GGA-PBE gives a neutral Al antisite on the Cu site (Al_Cu) (next to 7 Al, 3 Cu and 1 Pt) in trigonal PtNi2Cu2Al5 intermetallic (space group P3m1) (supercell size: 30 atoms, reference: pure elements) (remark: doubtful: it includes the strain energy of another functional's geometry) a formation energy of 0.01 eV.
GGA-PBEsol gives a neutral vacancy on the In sublattice (V_In) in rhombohedral indium gallium phosphide InGa3P4 (space group R3m) (supercell size: 32 atoms, reference: pure elements) a formation energy of 3.25 eV.
LDA predicts that a neutral Mo vacancy (site 3 of 3) in Mo3TaS6Se2 (space group P3m1) (36-atom cell, from the pure elements) (remark: doubtful: it includes the strain energy of another functional's geometry) has a formation energy of 6.84 eV.
SevenNet-0 (machine-learned potential) predicts that a neutral Ge vacancy (site 1 of 3) in Ge3Si13 (space group Cm) (32-atom cell, Si-rich) has a formation energy of 2.06 eV.